Simulation summary

RuV₆Ge (Pm-3); r²SCAN; Bader volume averaged over V sites: 11.2 Å^3; Bader volume averaged over Ru sites: 20.5 Å^3; Bader volume averaged over Ge sites: 18.4 Å^3
GaRhMg (P-62m); r²SCAN; Bader volume averaged over Mg sites: 6.0 Å^3; Bader volume averaged over Rh sites: 26.6 Å^3; Bader volume averaged over Ga sites: 15.9 Å^3
Fe₄ZrSb (F-43m); r²SCAN; electric field gradient Vzz at Zr: 0.00 ×10²¹ V/m²; electric field gradient Vzz at Fe: -9.94 ×10²¹ V/m²; electric field gradient asymmetry η at the iron nucleus: 0.00; electric field gradient Vzz at Sb: 0.00 ×10²¹ V/m²
NaCl-type GaTe; r²SCAN; imaginary part of the interband dielectric function at 0.5 eV: 0.00; imaginary part of the interband dielectric function at 0.75 eV: 0.00; imaginary part of the interband dielectric function at 1 eV: 0.00; imaginary part of the interband dielectric function at 1.25 eV: 0.13; imaginary part of the interband dielectric function at 1.5 eV: 2.2; imaginary part of the interband dielectric function at 2 eV: 26
In₃K₂RbF₁₂ (R-3m); r²SCAN; electron eff. mass (ab plane): 0.61 m₀; me* along c: 0.74 m₀
K2Ca2NpO6 (C2/m); r²SCAN; formation energy per atom: -2.9 eV/atom
Ti₃SiN₄ (Pm-3m); HSE06; calculated band gap Eg: 0.0 eV
BeHgCsF₆ (C2); HSE06; calculated band gap Eg: 2.0 eV
Nb6RhSn (Pm-3); r²SCAN; electric field gradient Vzz at Nb: -7.44 ×10²¹ V/m²; electric field gradient asymmetry η at the niobium nucleus: 0.83; Nb quadrupolar coupling constant CQ (absolute value): 57.5 MHz; highest pure quadrupole resonance frequency of niobium: 9.03 MHz; electric field gradient Vzz at Rh: 0.00 ×10²¹ V/m²; electric field gradient Vzz at Sn: 0.00 ×10²¹ V/m²
Al₃Zr₅Y (P6₃/mcm); r²SCAN; cell volume per atom: 21 Å3/atom
PdRh₃La₂As₄ (P-4m2); r²SCAN; net magnetic moment μ: 0.0 μB/atom
InY₈Se₄ (I4/m); r2SCAN+rVV10; imaginary part of the interband dielectric function at 0.5 eV: 41; imaginary part of the interband dielectric function at 0.75 eV: 39; imaginary part of the interband dielectric function at 1 eV: 28; imaginary part of the interband dielectric function at 1.25 eV: 21; imaginary part of the interband dielectric function at 1.5 eV: 16; imaginary part of the interband dielectric function at 2 eV: 12
MgSrF₄ (P2₁/c); HSE06; calculated band gap Eg: 9.0 eV
Sc2ZnGa3 (P3m1); r²SCAN; Sc 3d orbital occupancy per atom: 2.0; occupied Sc 3d band center relative to the Fermi level: -2.12 eV; Zn 3d orbital occupancy per atom: 9.9; occupied Zn 3d band center relative to the Fermi level: -7.87 eV; Ga 4s orbital occupancy per atom: 1.1; occupied Ga 4s band center relative to the Fermi level: -7.39 eV
ZnMg₄Ba (Pmma); r²SCAN; bulk elastic modulus: 29 GPa
Li13Sn5 (P-3m1); r²SCAN; optical absorption per unit volume of a small spherical particle in water between 400 and 700 nm: 13 μm²/μm³; optical absorption per unit volume of a small spherical particle in water between 700 and 1350 nm: 12 μm²/μm³